First-principles data

Al_Ga near the a-HfO2/a-InGa3Zn2O8 interface (z = 3.0 Å into amorphous InGa3Zn2O8, with z = 0 at interface 1) was studied in HISS (remark: one site in one model; shallow levels aren't counted), where its stable charge q between the valence and conduction band edges of a-InGa3Zn2O8 equals 0.00 e.
Within r²SCAN + a Boltzmann size-effect model, body-centered cubic V (single-crystalline, (110) top surface, in-plane current with I ⟂ [1-11], specularity parameter p = 0 at all surfaces) (remark: the mean free path is too short for Boltzmann transport to be reliable) is found to have a film resistivity ρ at t = 5 nm, T = 295 K of 32.8 μΩ-cm, a film resistivity ρ at t = 10 nm, T = 295 K of 31.1 μΩ-cm and a film resistivity ρ at t = 20 nm, T = 295 K of 30.2 μΩ-cm.
Within rev-vdW-DF2, the reaction H2O* + O* → 2 OH* on Mo/Si-terminated tetragonal MoSi2(110) (remark: not checked against measurements) is found to have a reaction energy with each species adsorbed separately of 0.01 eV.
Tetrakis(dimethylamido)hafnium adsorbed on disordered RuO2 layer on Ru(0001), with 3.8 OH per nm² (a model of ruthenium's native oxide) (1.57 nm² cell) was studied in optB88-vdW//r²SCAN+rVV10 (remark: not checked against measurements; a structure isn't fully relaxed; includes a change of the surface's moments; includes a rearrangement of the surface; its electronic state is in doubt; one patch of a glass that a learned potential made), where its adsorption energy for molecular (undissociated) adsorption, negative if favorable equals -3.39 eV.
Mo in place of one Cu atom in the top plane of the Cu(110) surface was studied in rev-vdW-DF2 (remark: this method missed its lab check on pure metals; magnetic, but relaxed without spin), where its substitution energy E_sub (Mo on the Cu site, elemental solid reference states) equals 2.72 eV and its E_seg (vs. equivalent site 3.7 Å deep, negative when this site is preferred) equals 1.00 eV.
Within RPBE//rev-vdW-DF2, the reaction Al(CH3)2Cl* → Al(CH3)2* + Cl* on Al-terminated γ-TiAl(110) precovered with 8.8 Cl per nm² (in-plane cell area 1.37 nm²) (remark: the barrier may be far too high, as the path may not begin at the reactant's lowest pose; the surface itself rearranges; counts from the reactant's rearranged layer; the search may have missed a lower arrangement of the layer; may include a further rebuilding of the surface; the layer is metastable; getting through the layer probably has a higher barrier; it binds differently on the clean surface) is found to have a transition-state energy relative to that on the clean surface, both referenced to the gas phase of 3.07 eV.
a single gas-phase pair of neutral Cd and Ta atoms (energy: CM frame, scattering: classical, potential: repulsive part, state: lowest found) was studied in scalar-relativistic Hartree-Fock (remark: not checked against measurements), where its diffusion cross section at 100 eV equals 5.37 Å², its diffusion cross section at 300 eV equals 3.43 Å², its diffusion cross section at 1000 eV equals 2.00 Å² and its diffusion cross section at 3000 eV equals 1.13 Å².
Within detailed balance with unit sticking on r²SCAN+rVV10//rev-vdW-DF2, C2H4 surface species on a Mo3Si(110) slab with silicon termination (remark: the same calculation in rev-vdW-DF2 missed its lab check on binding energies) is found to have a log10 of the desorption rate constant in s⁻¹ at 200 °C of 7.9, a log10 of the desorption rate constant in s⁻¹ at 300 °C of 9.4 and a log10 of the desorption rate constant in s⁻¹ at 400 °C of 10.4.
gaseous RuFCl2⁺ (triplet, cation of: dichlorofluororuthenium) was studied in ωB97M-V//ωB97X-D3(BJ) (remark: a ground state's spin is unsure), where its quintet–triplet electronic energy gap (EQ − ET) equals 0.11 eV.
the Σ19 (116)[1-10] symmetric tilt grain boundary in diamond-cubic Si was studied in r2SCAN meta-GGA (remark: a lower structure may exist; may depend on the cell's size), where its radius of the largest interstitial hole, to the nearest nucleus equals 2.79 Å.
Within PBE0-D3(BJ)//ωB97X-D3(BJ), the gas-phase ion-pair formation e⁻ + tmeda → (CH3)2NCHCH2N(CH3)2⁺ + H⁻ + e⁻ (parent molecule: tetramethylethylenediamine) (remark: not checked against measurements) is found to have a thermochemical threshold Eth(0 K) of 8.19 eV.
the I⁻ + SiFClBr⁺ ion-pair channel of gas-phase SiFClBrI under electron impact was studied in r²SCAN-D4//ωB97X-D3(BJ) (remark: not checked against measurements), where its thermochemical threshold Eth(0 K) equals 8.18 eV.
Within LDA on r²SCAN+rVV10 geometries, a short-circuited W(110)/Hf0.5Zr0.5O2(001)/W(110) capacitor with a polar Pca2_1 film (thickness 8 cation layers, ordered alloy, bcc-W strained to the film's in-plane lattice, single domain, abrupt interfaces, cubic fluorite as the polarization reference, top interface enriched by 1/2 O per outermost cation, polarization pointing down) (remark: the same calculation in HSE06 missed its lab check) is found to have an electron Schottky barrier height with polarization pointing away from the interface of 1.38 eV, a conduction-band offset from the electrode Fermi level (P toward the interface) of 1.55 eV, a Φp (P pointing away from the interface) of 2.61 eV and a hole Schottky barrier height with polarization pointing toward the interface of 2.44 eV.
gaseous Os(OH)3 (name: trihydroxoosmium) was studied in ωB97M-V//ωB97X-D3(BJ) (remark: not checked against measurements; a ground state's spin is unsure), where its adiabatic electron affinity equals 1.13 eV and its E(neutral) − E(anion) at the anion's equilibrium geometry equals 1.28 eV.
Within PBE0-D3(BJ)//ωB97X-D3(BJ), the gas-phase dissociative ionization e⁻ + Mo(cod) → Mo + cod⁺ + 2 e⁻ (cod: 1,5-cyclooctadiene) (remark: not checked against measurements) is found to have a thermochemical threshold Eth(0 K) of 10.11 eV.
One Ar atom in phosphosilicate glass with one P to eight Si (modelled as Si32P4O74) (at one cell's bottleneck, in a ring of 11 Si, 1 P and 12 O atoms, centred 2.11 Å from the nearest atom of the undisturbed glass, closest contact Ar to O 2.59 Å) was studied in rev-vdW-DF2 on r²SCAN+rVV10 geometries (remark: not checked against measurements; the glass is a bond-switching model), where its permeation activation energy EP (maximum along the most favorable pathway through the glass, measured from the free gas) equals 1.15 eV and its diffusion barrier (highest point on the lowest-barrier path through the glass, relative to the lowest-energy site) equals 1.41 eV.
the reaction Ta(N(CH3)2)4(NH3)* → Ta(N(CH3)2)4* + NH3* on N-terminated ε-TaN(10-11) was studied in rev-vdW-DF2 (remark: this method puts whole depositions too far uphill), where its reaction energy with each species adsorbed separately equals -1.69 eV.
The reaction O-H* + Hf(MeCp)2Me(OMe) → O-Hf(MeCp)2Me* + MeOH (Hf(MeCp)2Me(OMe) = methoxo(methyl)bis(methylcyclopentadienyl)hafnium) on a-MoO3 surface (4.1 OH nm⁻²) representing the native oxide of molybdenum (1.46 nm² periodic slab, gas held at 10 Pa) was studied in transition-state theory on HSE06-D3(BJ)//r²SCAN+rVV10 (remark: r2SCAN+rVV10 missed its lab check on sticking probabilities; a lower, reacted state exists; an upper limit; from a constrained structure, not a true saddle; one patch of a glass that a learned potential made; with estimated vibrations), where its log10 of the reactive sticking coefficient at 250 °C equals -1.0.
Within LAK, WRh3 (P63/mmc) (remark: not checked against measurements) is found to have a total Fermi surface area, summed over both spins of 29.0 Å⁻², an average Fermi velocity of 4.27 ×10⁵ m/s and a N(EF) of 0.755 states/(eV atom).
Within HSE06 on r²SCAN geometries, an O atom (bonded to 2 In and 2 Zn at 1.93 to 2.25 Å) in amorphous In-Ga-Zn oxide (In:Ga:Zn = 5:1:6) (defect-free, quenched sample 1) (remark: such values missed their lab check; a learned potential made the glass) is found to have a nuclear quadrupole coupling constant C_Q of ¹⁷O of 2.32 MHz.
atomic Cl adsorbed on Ru(0001) precovered with 15.7 Si per nm² (1.02 nm² cell) was studied in RPBE//rev-vdW-DF2 (remark: the same calculation in rev-vdW-DF2 missed its lab check on clean surfaces; the layer is metastable), where its adsorption energy, with more negative values meaning stronger binding equals -2.56 eV and its change in adsorbate binding energy from the clean surface (positive = weakened, negative = strengthened) equals 0.84 eV.
Within B2GP-PLYP-D3(BJ)//ωB97X-D3(BJ), gaseous CoI(CO) (name: carbonyliodocobalt) (remark: not checked against measurements; a ground state's spin is unsure) is found to have an adiabatic ionisation energy of 9.03 eV.
A Cl atom (in Cl3Si; bonded to Si; one of 3 alike) of the adsorbed product of the step O-H* + Si(nPr)Cl3 → O-SiCl3* + C3H8 on amorphous SiO2 with 4.1 OH per nm² (coverage 0.69 per nm²) was studied in PBEsol ΔSCF on r²SCAN+rVV10 geometries (remark: its lab check passed, but had no case like this; one small patch, and a learned potential made the glass; the surface is metastable, as it has a lower form; the product may have lower forms), where its chlorine 2p3/2 ionisation energy referred to the adsorbate-free surface's vacuum level after calibration against a single measured line equals 206.18 eV.
2H-WS2 (P63/mmc) with Nb on 4.17% of the W sites (7.7×10²⁰ cm⁻³) (bulk layered crystal, periodic array of neutral dopants, at the undoped r2SCAN+rVV10 lattice, no spin-orbit coupling) was studied in r²SCAN on r²SCAN+rVV10 geometries (remark: not checked against measurements), where its band velocity at the Fermi surface normalized to the undoped band's (corrected for the dopant array's band folding) equals 0.98, its spectral weight retained by the unfolded band at EF equals 90 %, its Nb contribution to the band at the Fermi level equals 6.4 % and its projection of the pristine host band onto the atom the dopant replaces, at the Fermi surface equals 2.8 %.
Within r²SCAN+rVV10, a full inhibitor layer of 3-hexyne (bound by hexyne → C6H9* + ½ H2) on clean Pt(111) (1.67 nm² supercell, coverage of 3.0 molecules/nm²) is found to have an E_vac − EF of 3.57 eV.
Within HSE06 hybrid DFT, Ag on Ga's site in α-Ga2O3 (R-3c) is found to have a r_min(Ag–O), charge state q = +2 of 1.98 Å, a displacement of Ag from the lattice site in charge state +2 of 0.17 Å, a r_min(Ag–O), charge state q = +1 of 1.98 Å, a displacement of Ag from the lattice site in charge state +1 of 0.09 Å, a r_min(Ag–O), charge state q = 0 of 2.07 Å and a displacement of Ag from the lattice site in charge state 0 of 0.02 Å.
Within r²SCAN+rVV10, clean NiSi(010) with adsorbed H2, face indexed in Pnma with b the shortest axis (molecular adsorbate, areal density 0.89 nm⁻²) (remark: the thin slab distorts; the surface is metastable, as it has a lower form) is found to have a Bader charge on the adsorbate (net, positive for electron loss) of -0.03 e and an adsorption-induced work function change of -0.22 eV.
an antipolar o-Hf0.5Zr0.5O2 (100) film (Pbca, freestanding, 6 cation layers thick) (indexed with a = 10.0 Å, b = 5.2 Å, c = 5.1 Å, alternating Hf/Zr planes, +1.5% in-plane biaxial strain, unpassivated) was studied in r²SCAN+rVV10 (remark: not checked against measurements; the k-mesh can miss a band edge), where its electron affinity measured from the bulk EC to the mean of the two surface vacuum levels equals 3.49 eV.
Within HSE06 hybrid DFT, antisite aluminum on the nitrogen sublattice in AlN (global-minimum configuration found for each charge state) (remark: not checked against measurements) is found to have a ΔV_rel (q = +1, EF = EV) of 18.0 Å3, a ΔV_rel (q = +1, EF = EC) of 25.0 Å3, a formation energy shift per percent of tensile biaxial (001) strain, q = +1, at EF = EV of -259 meV/% and a strain derivative of the defect formation energy under uniaxial tension along [100], charge state +1, Fermi level at the VBM of -92 meV/%.
the gas-phase reaction LaCp2(NHMe) → LaCp2 + NHMe was studied in CCSD(T)//PBE0-D3(BJ) (remark: not checked against measurements; a large T1 diagnostic), where its bond dissociation enthalpy at 298 K equals 369.5 kJ/mol.
vacant Hf site in free-standing monolayer 1T-HfS2 was studied in r²SCAN+rVV10 (remark: depends on the cell's size; not checked against measurements), where its E_f (q = 0) vs. hcp Hf equals 7.92 eV, its neutral defect formation energy (Hf-rich) equals 7.92 eV and its neutral defect formation energy (S-rich) equals 2.71 eV.
Within HSE06 on r²SCAN+rVV10 geometries, a free-standing (11-20) film of 3 cation layers cut from hexagonal (P-3m1) La2O3 (hkl relative to a 3.9 Å × 3.9 Å × 6.1 Å cell, unpassivated) (remark: not checked against measurements) is found to have a specific surface energy (mean of both faces) of 1.0 J m⁻², an energy relative to the bulk hexagonal (P-3m1) phase of 880.9 meV per cation and a vacuum-level difference ΔE_vac between the two sides (absolute value) of 0.01 eV.